Calculated properties

diamond cubic Si (space group Fd-3m), interstitial Co, charge +1, 2 unpaired electrons; DFT (r2SCAN); d(Co–Si) for the 4 closest Si atoms: 2.41 angstrom; spring constant along the Co–Si axis for each of the 4 nearest Si atoms: 2.8 eV/Å²; 5th to 10th shortest Co–Si interatomic distance: 2.73 angstrom; k_stretch(Co–Si) for the 5th–10th nearest Si: 0.9 eV/Å²